Computed values

V2O2(OH)3 in Cm by r2SCAN+U+rVV10 shifted to the HSE06 gap → computed onset above band gap 0.17 eV, onset of direct absorption at 10 per μm 2.86 eV, direct absorption at 589 nm 0.00 per μm, efficiency of an ideal solar cell 0.5 μm thick by direct absorption 7.8 %
MgCuIn<sub>2</sub> in #99 by DFT-r2SCAN → resistivity times mean free path along worst axis 9.03 ×10⁻¹⁶ Ω m²
CsCoVF<sub>6</sub> in #2 by r2SCAN+U → magnetic moment 0.00 μB per atom
Ca2NiSbO6 in P-1 by r2SCAN+U → volume 11.4 Å³ per atom
RaPb<sub>3</sub>Br<sub>8</sub> in #221 by r2SCAN+rVV10 → mean Bader basin volume (Ra) 30.5 Å³, mean Bader basin volume (Pb) 25.5 Å³, mean Bader basin volume (Br) 36.5 Å³
Ru<sub>6</sub>Al<sub>5</sub>Ge in #65 by DFT-r2SCAN → computed band gap 0.00 eV
MoCrNi<sub>6</sub> in #69 by DFT-r2SCAN → field gradient Vzz (Mo) -2.96 ×10²¹ V/m², field gradient's asymmetry (Mo) 0.13, quadrupole coupling size (Mo) 1.57 MHz, highest NQR line (Mo) 0.471 MHz, field gradient Vzz (Cr) 0.83 ×10²¹ V/m², field gradient's asymmetry (Cr) 0.39
K2LiCeCl6 in P21/c by r2SCAN+U → distance to the next valence band of its spin 0.00 eV, distance to the valence top of the other spin 2.24 eV